Ag$_3$In$_2$BiO$_6$ [C2/m]
functional: DFT-PBEsol
effective mass of electrons: 0.98 m₀

Ga$_4$Lu$_3$InO$_{12}$ [R3]
functional: DFT-r2SCAN
effective mass of electrons: 0.31 m₀